Computed values

V₃S₄ (space group P6₃/m, No. 176), Ti atom occupying a vanadium lattice site (Ti_V), substituted fraction x = 1/12 | DFT-r2SCAN | substitution energy -1.06 eV
CuNi₂Ti (space group Pmmn, No. 59), Zr atom occupying a Ti lattice site (ZrTi), substituted fraction x = 1/8 | PET-OMat-S (machine-learned potential) | substitution energy 0.15 eV
Al₃GaIn₄N₈ (space group Pm, No. 6), Cd atom occupying an In lattice site (CdIn) (site 2 of 4), substituted fraction x = 1/8 | DFT-r2SCAN | substitution energy 2.30 eV
AgRh₂Ba₄ (space group I4̄2d, No. 122), Pt atom occupying an Ag lattice site (PtAg), substituted fraction x = 1/4 | DFT-HSE06 (remark: doubtful: it includes the strain energy of another functional's geometry) | substitution energy -1.22 eV